First-principles data

Hf2 Ir1 Mn1 (Fm-3m), 193Ir Mössbauer spectrum by DFT (r2SCAN) -> Ir Mössbauer shift δ (w.r.t. Ir metal) 1.72 mm/s, quadrupole splitting ΔE_Q of Ir 0.00 mm/s
Ga1 Ir1 O5 Sr1 (C2/c), 193Ir Mössbauer spectrum by DFT (r2SCAN) -> Ir Mössbauer shift δ (w.r.t. Ir metal) -0.18 mm/s
In3 Ir1 Pd2 Y3 (P-62m), 193Ir Mössbauer spectrum by DFT (r2SCAN) -> Ir Mössbauer shift δ (w.r.t. Ir metal) 0.47 mm/s
Ag1 Co1 F6 Ir1 (P-31c), 193Ir Mössbauer spectrum by DFT (r2SCAN) -> Ir Mössbauer shift δ (w.r.t. Ir metal) -3.08 mm/s
Ir1 Ni1 Y2 Zn1 (Imm2), 193Ir Mössbauer spectrum by DFT (r2SCAN) -> Ir Mössbauer shift δ (w.r.t. Ir metal) 1.70 mm/s
B2 Ir2 La1 N1 (I4/mmm), 193Ir Mössbauer spectrum by DFT (r2SCAN) -> Ir Mössbauer shift δ (w.r.t. Ir metal) 0.61 mm/s
Co4 Ir1 S8 (C2/m), 193Ir Mössbauer spectrum by DFT (r2SCAN) -> Ir Mössbauer shift δ (w.r.t. Ir metal) -0.88 mm/s
Ir1 Nb6 Ta1 (Pm-3), 193Ir Mössbauer spectrum by DFT (r2SCAN) -> Ir Mössbauer shift δ (w.r.t. Ir metal) 1.52 mm/s, quadrupole splitting ΔE_Q of Ir 0.00 mm/s
Cu1 Ir1 Ti1 Zn1 (I-4m2), 193Ir Mössbauer spectrum by DFT (r2SCAN) -> Ir Mössbauer shift δ (w.r.t. Ir metal) 0.81 mm/s
Co2 Ga3 Hf3 Ir1 (P-62m), 193Ir Mössbauer spectrum by DFT (r2SCAN) -> Ir Mössbauer shift δ (w.r.t. Ir metal) 0.45 mm/s
B2 Ir2 Sc1 (I4/mmm), 193Ir Mössbauer spectrum by DFT (r2SCAN) -> Ir Mössbauer shift δ (w.r.t. Ir metal) 0.51 mm/s
Sr8IrPd2 (C2/m), 193Ir Mössbauer spectrum by r2SCAN+rVV10 -> Ir Mössbauer shift δ (w.r.t. Ir metal) 3.12 mm/s
MgIr2In4 (R-3m), 193Ir Mössbauer spectrum by DFT (r2SCAN) -> Ir Mössbauer shift δ (w.r.t. Ir metal) 0.43 mm/s
Ir3 Ti2 Zr3 (P63/mcm), 193Ir Mössbauer spectrum by DFT (r2SCAN) -> Ir Mössbauer shift δ (w.r.t. Ir metal) 2.14 mm/s
Cu2 Ir1 O6 Zn1 (P1), 193Ir Mössbauer spectrum by DFT (r2SCAN) -> Ir Mössbauer shift δ (w.r.t. Ir metal) 0.42 mm/s
VWNiIr (Pmmm), 193Ir Mössbauer spectrum by DFT (r2SCAN) -> Ir Mössbauer shift δ (w.r.t. Ir metal) 1.55 mm/s
Eu1 Ge2 Ir2 (I4/mmm), 193Ir Mössbauer spectrum by DFT (r2SCAN) -> Ir Mössbauer shift δ (w.r.t. Ir metal) -0.69 mm/s
Al2 Ir1 La1 (Cmcm), 193Ir Mössbauer spectrum by DFT (r2SCAN) -> Ir Mössbauer shift δ (w.r.t. Ir metal) 1.23 mm/s
Ga3 Ir1 (Cmcm), 193Ir Mössbauer spectrum by DFT (r2SCAN) -> Ir Mössbauer shift δ (w.r.t. Ir metal) -0.12 mm/s
Ir1 Ni2 Sr2 (C2/c), 193Ir Mössbauer spectrum by DFT (r2SCAN) -> Ir Mössbauer shift δ (w.r.t. Ir metal) 1.81 mm/s
In4 Ir1 S1 (Imma), 193Ir Mössbauer spectrum by DFT (r2SCAN) -> Ir Mössbauer shift δ (w.r.t. Ir metal) -0.29 mm/s
F6 Ir1 Ru1 (R-3), 193Ir Mössbauer spectrum by DFT (r2SCAN) -> Ir Mössbauer shift δ (w.r.t. Ir metal) -3.21 mm/s
Ir1 Pt1 Zr2 (Pmc21), 193Ir Mössbauer spectrum by DFT (r2SCAN) -> Ir Mössbauer shift δ (w.r.t. Ir metal) 1.89 mm/s
Cl1 Cu6 Ir1 O8 (Fm-3m), 193Ir Mössbauer spectrum by DFT (r2SCAN) -> Ir Mössbauer shift δ (w.r.t. Ir metal) -1.19 mm/s
Al1 Cu1 Ga2 Ir2 Ti3 (Amm2), 193Ir Mössbauer spectrum by DFT (r2SCAN) -> Ir Mössbauer shift δ (w.r.t. Ir metal) 1.14 mm/s
Ir1 O6 Sr2 Zn1 (I4/m), 193Ir Mössbauer spectrum by DFT (r2SCAN) -> Ir Mössbauer shift δ (w.r.t. Ir metal) 0.85 mm/s
Ir1 O5 V1 (C2/c), 193Ir Mössbauer spectrum by DFT (r2SCAN) -> Ir Mössbauer shift δ (w.r.t. Ir metal) -0.05 mm/s
Co3IrPt4 (Pmma), 193Ir Mössbauer spectrum by DFT (r2SCAN) -> Ir Mössbauer shift δ (w.r.t. Ir metal) -0.14 mm/s
Ba1 Ir1 Sr2 (Cm), 193Ir Mössbauer spectrum by r2SCAN+rVV10 -> Ir Mössbauer shift δ (w.r.t. Ir metal) 3.01 mm/s
Ge1 Ir1 Sr1 (P63/mmc), 193Ir Mössbauer spectrum by DFT (r2SCAN) -> Ir Mössbauer shift δ (w.r.t. Ir metal) 0.98 mm/s
Br5 Ce4 Ir1 (C2/m), 193Ir Mössbauer spectrum by DFT (r2SCAN) -> Ir Mössbauer shift δ (w.r.t. Ir metal) 3.72 mm/s
Ir1 Ni6 W1 (Fmmm), 193Ir Mössbauer spectrum by DFT (r2SCAN) -> Ir Mössbauer shift δ (w.r.t. Ir metal) 1.14 mm/s